Computed values

With r2SCAN meta-GGA, we obtain for La1 Ru1 Sc3 Sn2 Sr1 (P4mm, No. 99) (remark: the magnetic order is undecided) a maximum local moment m_max of 0.21 μB, a magnetisation μ_0M of 0.04 T, an abs(P(E_F)) of 1 % and a lowest energy among non-FM spin configurations, referenced to FM of 1 meV per magnetic atom.

Calculations on Ga14 Mg1 N16 Tc1 (Cm, No. 8) with r2SCAN meta-GGA (remark: the magnetic order is undecided) yield a maximum local moment m_max of 0.51 μB, a magnetisation μ_0M of 0.03 T and a lowest energy among non-FM spin configurations, referenced to FM of 0.0 meV per magnetic atom.

Calculations on Be1 Co3 Hf2 (R-3m, No. 166) with r2SCAN meta-GGA (remark: the magnetic order is undecided) yield a maximum local moment m_max of 1.24 μB, a magnetisation μ_0M of 0.40 T, an abs(P(E_F)) of 29 % and a lowest energy among non-FM spin configurations, referenced to FM of 2 meV per magnetic atom.

With HSE06 hybrid DFT, we obtain for AlCrV2O6 (R3) (remark: the magnetic order is undecided) a maximum local moment m_max of 2.48 μB, a magnetisation μ_0M of 0.36 T and a lowest energy among non-FM spin configurations, referenced to FM of -30 meV per magnetic atom.

With r2SCAN meta-GGA, we obtain for Cu1 Ni3 (Pm-3m, No. 221) a maximum local moment m_max of 0.62 μB, a magnetisation μ_0M of 0.47 T, an abs(P(E_F)) of 62 % and a lowest energy among non-FM spin configurations, referenced to FM of 52 meV per magnetic atom.

As measured, MnBi (P63/mmc) has an ordered moment of 4 μB (low-temperature phase, NiAs type, for Mn, 10 K, neutron diffraction) and a saturation magnetisation of 0.779 T (NiAs type, 290 K). With r2SCAN+rVV10, we obtain for low-temperature phase MnBi (P63/mmc) a maximum local moment m_max of 4.08 μB, a magnetisation μ_0M of 0.96 T, an abs(P(E_F)) of 14 % and a lowest energy among non-FM spin configurations, referenced to FM of 100 meV per magnetic atom.

Calculations on Mn1 Nb11 Si24 (C222, No. 21) with r2SCAN meta-GGA (remark: the magnetic order is undecided) yield a maximum local moment m_max of 2.57 μB, a magnetisation μ_0M of 0.05 T, an abs(P(E_F)) of 15 % and a lowest energy among non-FM spin configurations, referenced to FM of 2 meV per magnetic atom.

Calculations on Bi18 Gd1 Sb5 Se36 (Pm, No. 6) with r2SCAN+rVV10 (remark: the magnetic order is undecided) yield a maximum local moment m_max of 6.98 μB, a magnetisation μ_0M of 0.05 T and a lowest energy among non-FM spin configurations, referenced to FM of 0.0 meV per magnetic atom.

Calculations on Co3 Th1 (R-3m, No. 166) with r2SCAN meta-GGA (remark: the magnetic order is undecided) yield a maximum local moment m_max of 1.55 μB, a magnetisation μ_0M of 0.64 T, an abs(P(E_F)) of 34 % and a lowest energy among non-FM spin configurations, referenced to FM of 2 meV per magnetic atom.

With r2SCAN meta-GGA, we obtain for Co1 Ni1 Sb1 (F-43m, No. 216) a maximum local moment m_max of 2.00 μB, a magnetisation μ_0M of 0.00 T, an abs(P(E_F)) of 0.00 % and a lowest energy among non-FM spin configurations, referenced to FM of -149 meV per magnetic atom.

Calculations on Ni5Be2Bi (P4/nmm) with r2SCAN meta-GGA (remark: the magnetic order is undecided) yield a maximum local moment m_max of 0.25 μB, a magnetisation μ_0M of 0.00 T, an abs(P(E_F)) of 0.00 % and a lowest energy among non-FM spin configurations, referenced to FM of -1 meV per magnetic atom.

Calculations on Cu31 O48 Tl1 (R3, No. 146) with r2SCAN+U yield a maximum local moment m_max of 0.90 μB and a magnetisation μ_0M of 0.03 T.